DFT results

According to r2SCAN+rVV10, the reaction Si-H + HF → Si-F + H2 of one molecule with one Si-H bond in amorphous Si<sub>46</sub>N<sub>32</sub>C<sub>26</sub>H<sub>28</sub> (SiCN:H, [H] = 21 at.%) (at one 1.49 Å bond picked as typical, with the attacked Si bonded to H at 1.49, N at 1.81, C at 1.94 and C at 2.13 Å, and the leaving H to 1 Si) (remark: this method missed its lab check on reaction energies; the glass is a bond-switching model; this glass's gap and easiest reactions may be those of defects) has a ΔG<sub>r</sub> (byproduct removed to the gas phase, T = 25 °C, p<sub>i</sub> = 1 bar for every gas) of -1.55 eV, a ΔG<sub>r</sub> (byproduct removed to the gas phase, T = 400 °C, p<sub>i</sub> = 1 bar for every gas) of -1.47 eV and a ΔG<sub>r</sub> (byproduct removed to the gas phase, T = 900 °C, p<sub>i</sub> = 1 bar for every gas) of -1.40 eV.